Simulation summary

Q: What does r2SCAN+rVV10 give for a ZrNI/MoSSe heterobilayer?
A: The binding energy is 16.1 meV/Å², the spacing is 3.66 Å and the interface dipole is -0.0751 eV.

Task: estimate the r2SCAN+rVV10 result for a film of fcc Pt(111) on hexagonal WSe<sub>2</sub>(0001).
Answer: shortest distance across 2.61 Å and interface dipole 1.17 eV

Task: estimate the r2SCAN+rVV10 result for Fd-3m C(110) on I-42m Cu2ZnSiTe4(110).
Answer: shortest distance across 1.99 Å

Task: estimate the r2SCAN+rVV10 with HSE06 band edges result for zinc-blende BeTe(110) grown on γ-Bi<sub>2</sub>MoO<sub>6</sub>(100).
Answer: valence offset (film less substrate) 2.91 eV and conduction offset (film less substrate) 2.25 eV